Calculated properties

Formula & Space group & Method & Result \\
\hline
Rb$_{2}$FeI$_{4}$ & P2$_{1}$ & r²SCAN+rVV10 & site magnetic moment (max.) 3.43 μB; J$_{s}$ 0.00 T; FM stabilisation energy against the most favourable competing order -4 meV per magnetic atom \\
BiGa$_{2}$OF$_{7}$ & Imm2 & HSE06 & V/N 14.4 Å3/atom \\
TiTa$_{2}$Os$_{3}$Si$_{3}$ & Ima2 & PBE & calculated electronic band gap 0.00 eV \\
MnSi(BO$_{3}$)$_{2}$ & R$\bar{3}$ & r²SCAN+U & bulk modulus 180 GPa \\